crystal	system	method	remark	result
SiO2 (amorphous, free surface OH: 1.4 nm⁻²)	etch step (*O)2SiF2 + HF(g) + H2O(g) → (*O)SiF3 + *OH + H2O(g) (HF breaking the Si-O back bond, with H2O as the proton's relay; once the site has reacted with 1 HF), cleavage of the 1.61 Å bond of the Si initially coordinated by F at 1.58 and 1.58 Å and O at 1.59 and 1.61 Å, cell area 1.45 nm²	rev-vdW-DF2//r2SCAN+rVV10	not checked against measurements; one patch of a glass that a learned potential made; one site of one small amorphous model; the surface is metastable, as it has a lower form	E_coads (both molecules before reaction, negative when bound) -1.26 eV; ΔE (separated reactants → adsorbed products) -1.40 eV
amorphous Si3N4 with 4.3 × 10¹⁴ F/cm² and 4.3 × 10¹⁴ NH/cm²	etch step (*N)2(*NH)SiF + HF(g) + HF(g) → (*N)2SiF2···*NH2 + HF(g) (HF adding across the Si-N back bond (to *NH), with a second HF as the proton's relay), reactive Si (initial bond lengths to F, N, N, N of 1.59, 1.69, 1.80, 1.84 Å), 1.16 nm² supercell	RPBE//r2SCAN+rVV10	not checked against measurements; one patch of a glass that a learned potential made; one site of one small amorphous model; the surface is metastable, as it has a lower form	E_coads (both molecules before reaction, negative when bound) -0.56 eV
chlorinated rutile TiO2(110) (2.6 terminal Cl/nm², 2.6 bridging Cl/nm²)	etch step *TiCl + *O + HF(g) + H2O(g) → *TiCl-F + *O-H + H2O(g) (HF splitting its H-F bond over TiCl and O, with H2O as the proton's relay), lateral cell area of 1.15 nm²	HSE06-D3(BJ)//r2SCAN+rVV10	not checked against measurements; includes the strain of a crowded layer; sensitive to the slab's thickness	E_coads of both molecules before reaction (negative if bound) -2.02 eV
4H-SiC(0001), with one H on each top Si atom	etch step (*C)SiF3 + HF(g) + H2O(g) → *CH + H2O(g) + SiF4(g) (HF breaking the last Si-C back bond, with H2O as the proton's relay; once the site has reacted with 2 HF), 0.98 nm² cell	rev-vdW-DF2//r2SCAN+rVV10	not checked against measurements; on the hexagonally stacked one of this polytype's two terraces	E_coads (both molecules before reaction, negative when bound) -0.69 eV